Computed values

compound	symmetry	method	enthalpy of formation [eV atom⁻¹]
Ga1 Mo1 Ta2 Zn1	Pmc21, #26	r2SCAN	-0.13